Computed values

## bare RuAl(110), surface Al atom (bonded to 6 Ru and 3 Al, and to O of the adsorbate; level with the adsorbate-free surface's top heavy atom; one of 2 alike) beside reacted SiMe3(OMe) (split into C3H9OSi (on Al and Ru) and CH3 (on Al and Ru)), coverage 1.00 per nm²
r2SCAN ΔSCF on r2SCAN+rVV10 geometries results
remark: its lab check passed, but had no case like this; other products may be lower
Al 2p3/2 chemical shift referenced to the substrate's own Al 2p3/2 line: 0.62 eV
Al 2p3/2 core-level shift excluding final-state screening, relative to the same line of the substrate: 0.73 eV
final-state contribution to the Al 2p3/2 core-level shift relative to the substrate peak: -0.11 eV

## pristine AlN(101̄0), surface Al atom (bonded to 3 N, and to O of the adsorbate; 0.1 Å above the adsorbate-free surface's top heavy atom; one of 2 alike) beside reacted H2O2 (split into O2 (on Al) and 2 × H (on N)), coverage 1.08 per nm²
HSE06 ΔSCF on r2SCAN+rVV10 geometries results
remark: its lab check passed, but had no case like this; other products may be lower
Al 2p3/2 chemical shift referenced to the substrate's own Al 2p3/2 line: 0.30 eV

## clean α-Al₂O₃(0001), Al atom (bonded to O and 2 C, and to 3 O of the surface) of intact adsorbed AlMe2(OiPr), coverage 0.73 per nm²
HSE06 ΔSCF on r2SCAN+rVV10 geometries results
remark: not checked against measurements; at best metastable, as a reacted form is lower
ΔE_b(Al 2p3/2) relative to the Al site with bonds to O and 2 C in an isolated Me2Al(OiPr) molecule: 0.44 eV

## bare NiAl(110), surface Al atom (bonded to 6 Ni and 3 Al, and to Cl and W of the adsorbate; 0.1 Å above the adsorbate-free surface's top heavy atom) beside reacted WCl6 (split into Cl4W (on Al and Ni) and 2 × Cl (on Al and Ni)), coverage 1.08 per nm²
PBEsol ΔSCF on r2SCAN+rVV10 geometries results
remark: its lab check passed, but had no case like this; other products may be lower
Al 2p3/2 chemical shift referenced to the substrate's own Al 2p3/2 line: 0.48 eV